monoclinic NaPS$_{2}$ (space group C2/c), on the lattice of NaAsS2 | PBEsol (remark: doubtful) | mean high-frequency relative permittivity 7.438 | n$_{∞}$ (orientational average) 2.727
tetragonal ordered Hf$_{0.5}$Zr$_{0.5}$SiO$_{4}$ (space group I$\bar{4}$m2) | LDA | mean high-frequency relative permittivity 4.071 | n$_{∞}$ (orientational average) 2.018 | birefringence n$_{∥}$ − n$_{⊥}$ relative to the optic axis 0.053
tetragonal Cs$_{2}$Ca$_{2}$AsBi (space group P4mm) | PBEsol (remark: doubtful) | mean high-frequency relative permittivity 6.794 | isotropic average of the lattice thermal conductivity tensor at 300 K 0.990 W/m-K | κ$_{L}$ (⊥ c, 300 K) 1.260 W/m-K | c-axis lattice thermal conductivity at 300 K 0.451 W/m-K | isotopically pure lattice thermal conductivity κ$_{pure}$ at 300 K, averaged over x, y and z 1.000 W/m-K | n$_{∞}$ (orientational average) 2.607
monoclinic Si$_{2}$S$_{3}$O (space group C2) | r²SCAN+D3(BJ) | mean high-frequency relative permittivity 4.099 | n$_{∞}$ (orientational average) 2.025
triclinic Bi$_{7}$SbO$_{12}$ (space group P1) | PBEsol | mean high-frequency relative permittivity 5.837 | n$_{∞}$ (orientational average) 2.416
Mg2Cd2SSe3 (space group P3m1), +1% biaxial strain in the (11-20) plane | r²SCAN+D4 | mean high-frequency relative permittivity 5.004 | n$_{∞}$ (orientational average) 2.237
tetragonal TiGeO$_{4}$ (space group I4$_{1}$/a) | r2SCAN | mean high-frequency relative permittivity 5.913 | n$_{∞}$ (orientational average) 2.432 | birefringence n$_{∥}$ − n$_{⊥}$ relative to the optic axis -0.115
tetragonal Ba$_{2}$HfS$_{4}$ (barium hafnium sulfide) (space group I4/mmm), -1.5% biaxial strain in the (001) plane | r2SCAN (remark: doubtful) | mean high-frequency relative permittivity 6.223 | n$_{∞}$ (orientational average) 2.495
Ga4SiO8 (space group C2/m) | r²SCAN+D3(BJ)-ATM | mean high-frequency relative permittivity 3.469 | n$_{∞}$ (orientational average) 1.863
rhombohedral ordered Mg$_{0.25}$Cd$_{0.75}$Se (space group R3m), on the lattice of MgCd3S4 | r2SCAN | mean high-frequency relative permittivity 5.766 | n$_{∞}$ (orientational average) 2.401
orthorhombic Sr$_{2}$OBr$_{2}$ (space group Ibam) | r2SCAN | mean high-frequency relative permittivity 3.196 | n$_{∞}$ (orientational average) 1.788
SrLaNaSSe2 (space group Cmcm) | PBEsol | mean high-frequency relative permittivity 6.243 | n$_{∞}$ (orientational average) 2.499
monoclinic ordered MgSe$_{0.75}$Te$_{0.25}$ (space group Cm), -1% uniaxial strain along [010] | PBEsol+D3(BJ)-ATM | mean high-frequency relative permittivity 5.027 | n$_{∞}$ (orientational average) 2.242
monoclinic BiSbGeO$_{5}$ (space group Cm) | PBEsol | mean high-frequency relative permittivity 5.324 | n$_{∞}$ (orientational average) 2.308
monoclinic indium sulphide (In$_{2}$S$_{3}$) (space group C2/c) | PBEsol (remark: doubtful) | mean high-frequency relative permittivity 9.360 | n$_{∞}$ (orientational average) 3.059; vs lab value: In2S3 (I41/amd): electronic permittivity 6.5; In2S3 (γ, P-3m1): refractive index 3.06 (300 K, As-doped)
Ba2CaV2O8 (space group R-3m) | AK13 | mean high-frequency relative permittivity 3.499 | n$_{∞}$ (orientational average) 1.871 | birefringence n$_{∥}$ − n$_{⊥}$ relative to the optic axis 0.040
AgZn2AlSe2S2 (space group Fmm2) | r2SCAN | mean high-frequency relative permittivity 5.863 | n$_{∞}$ (orientational average) 2.421
orthorhombic ordered Cd$_{0.2}$Zn$_{0.8}$Se$_{0.6}$Te$_{0.4}$ (space group Imm2) | PBEsol (remark: doubtful) | mean high-frequency relative permittivity 8.395 | isotropic average of the lattice thermal conductivity tensor at 300 K 5.705 W/m-K | isotopically pure lattice thermal conductivity κ$_{pure}$ at 300 K, averaged over x, y and z 5.849 W/m-K | n$_{∞}$ (orientational average) 2.897
hexagonal NaBC (space group P6$_{3}$/mmc), -1.5% biaxial strain in the (0001) plane | LDA (remark: doubtful) | mean high-frequency relative permittivity 8.644 | n$_{∞}$ (orientational average) 2.940
tetragonal Fr$_{5}$HBr$_{4}$ (space group I4/m) | r²SCAN+D4 | mean high-frequency relative permittivity 2.632 | n$_{∞}$ (orientational average) 1.622 | birefringence n$_{∥}$ − n$_{⊥}$ relative to the optic axis -0.003
rhombohedral Rb$_{2}$YGaBr$_{6}$ (rubidium yttrium gallium bromide) (space group R$\bar{3}$), on the lattice of Rb2ScGaBr6 | r2SCAN | mean high-frequency relative permittivity 3.495 | n$_{∞}$ (orientational average) 1.869 | birefringence n$_{∥}$ − n$_{⊥}$ relative to the optic axis -0.035
orthorhombic ordered Ga$_{0.75}$Al$_{0.25}$P$_{0.25}$As$_{0.75}$ (space group Pmm2), +0.75% uniaxial strain along [010] | PBEsol (remark: doubtful) | mean high-frequency relative permittivity 11.96 | n$_{∞}$ (orientational average) 3.459
tetragonal Ga$_{2}$ScYO$_{4}$Se$_{2}$ (space group I4mm) | PBEsol (remark: doubtful) | mean high-frequency relative permittivity 5.943 | n$_{∞}$ (orientational average) 2.438
monoclinic SrLaAgSe$_{3}$ (strontium lanthanum silver selenide) (space group C2/m) | r²SCAN+D3(BJ) | mean high-frequency relative permittivity 6.635 | n$_{∞}$ (orientational average) 2.576